{"formula": "barium cadmium tantalate (Ba₃CdTa₂O₉)", "sg": "P3̄m1", "xc": "HSE06", "calculated smallest direct band-gap energy E_g,dir [eV]": 5.28}
{"formula": "Bi₃O₂Se₃", "sg": "I4/mmm", "case": "Co interstitial defect (Coᵢ)", "xc": "a hydrogen-like model (on r²SCAN+rVV10's band mass)", "remark": "a hydrogen-like estimate", "position of the defect's donor level below E_CBM [eV]": 0.00}
{"formula": "Gd₃NSe₃", "sg": "Pnma", "xc": "r2SCAN", "E_f [eV/atom]": -2.09}
{"formula": "YSc(BO3)2", "sg": "R-3", "xc": "r2SCAN", "density [g/cm³]": 3.83, "energy above the convex hull of competing phases [meV per atom]": 7, "E_coh per atom [eV/atom]": 7.05}